C in Fd-3m, interstitial Na, charge -1, no free-carrier scattering by PBEsol (partly with r2SCAN force constants) + T-matrix and Boltzmann transport (remark: the same calculation in r2SCAN missed its lab check on dopants that give free carriers; from a small supercell, whose images affect the defect strongly) => threshold defect concentration (lowering the lattice thermal conductivity at 300 K by 10%) 1.1e+18 cm⁻³, threshold defect concentration (lowering the lattice thermal conductivity at 300 K by 50%) 1.4e+19 cm⁻³